Calculated properties

InGaZnO4 in a low-density amorphous state at 5.53 g/cm³, O atom (bonded to 2 In and 1 Ga; to 2 In and 2 Ga without the defect; 2.53 Å from the defect) at an O vacancy (charge +2; the missing O was bonded to 1 In and 2 Ga; nearest metals In at 2.1 Å, Ga at 2.6 Å, Ga at 2.6 Å, In at 3.3 Å and Zn at 3.4 Å)
functional: HSE06 on r²SCAN geometries
remark: such values missed their lab check; a learned potential made the glass
nuclear quadrupole coupling constant C_Q of ¹⁷O: 5.71 MHz

Ag (Fm-3m), substitutional Cu-In pair (both on Ag sites), supercell of 108 sites, pair distance 5.02 Å, ideal sites 5.03 Å apart, 2 shared host neighbours
functional: PBEsol on rescaled r²SCAN geometries
remark: the same calculation in r2SCAN missed its lab check on indium's pairs in Cu and Ag
binding energy Eb (positive values indicate an attractive interaction): 0.003 eV

bcc W(110)/N/bcc W(110) junction with 12.3 N atoms per nm², listed in order from bottom to top, close-packed rows aligned in plane
functional: LAK + Landauer transport
remark: the same calculation in r2SCAN missed its lab check on sharp joins of pure metals; an idealized interface
area-specific resistance: 1.42 fΩ m²
1 − T̄ (T̄ = mean electron transmission probability): 49.8 %
Landauer conductance per unit area: 0.3499 ×10¹⁵ S/m²

Er-doped polar orthorhombic HfO2 (Pca2₁) with Er on 6.25% of cation sites and charge-compensating vacancies on 1.56% of O sites, (001)-oriented film at 0% biaxial strain, single Hf30Er2O63 special quasirandom structure
functional: DFT-PBEsol
remark: not checked against measurements
a-axis lattice parameter: 5.240 angstrom
lattice constant b: 5.032 angstrom
lattice parameter c: 5.070 angstrom

Ba-doped polar orthorhombic HfO2 (Pca2₁) with Ba on 6.25% of cation sites and charge-compensating vacancies on 3.12% of O sites, stress-free, single Hf30Ba2O62 special quasirandom structure, collective polarization reversal through the Pbcm intermediate with oxygen crossing the cation planes
functional: DFT-PBEsol
remark: the same calculation in r2SCAN+rVV10 missed its lab check; real films switch at far lower fields
forward intrinsic coercive field (maximum-slope estimate from the switching path): 17.7 MV/cm
ideal coercive field from the steepest point of the switching energy profile, backward: 17.7 MV/cm

amorphous HfO2 surface with an OH density of 6.7 nm⁻², reaction O-H* + HfCp2Cl2 → O-Hf(C5H5)2Cl* + HCl (HfCp2Cl2 = dichlorobis(cyclopentadienyl)hafnium) at a full inhibitor layer of bis(dimethylamino)dimethylsilane (bound by SiMe2(NMe2)2 + H* → SiC4H12N* + C2H7N; 1.7 per nm²), 1.19 nm² surface unit cell, gas-phase pressure of 10 Pa
functional: transition-state theory on ωB97M-V//r²SCAN+rVV10
remark: not checked against measurements; from a constrained structure, not a true saddle; one patch of a glass that a learned potential made; with estimated vibrations
activation energy for reaction out of the adsorbed state from the Arrhenius equation at 250 °C: 1.24 eV
log10 of the forward rate constant from the adsorbed state (s⁻¹) at 250 °C: 1.5
log10 γ (γ = reaction probability per collision) at 250 °C: -10.4

(10-14) MgCl2, reaction Mg(CH3)2* → Mg vacancy + Mg(CH3)2(g) at a top Mg atom (originally bonded to 5 Cl), surface area of 1.56 nm² per cell
functional: ωB97M-V//r²SCAN+rVV10
remark: not checked against measurements
energy cost of releasing the etch product from the surface into the gas phase: 2.27 eV

dissociation of adsorbed CH3CHCH into adsorbed CH3CHC and H on the Al/Co-terminated CoAl(110) surface
functional: r²SCAN+rVV10//rev-vdW-DF2
remark: the same calculation in rev-vdW-DF2 missed its lab check; the slab's lower magnetic state isn't used
energy barrier for the surface reaction from the adsorbed initial state: 0.38 eV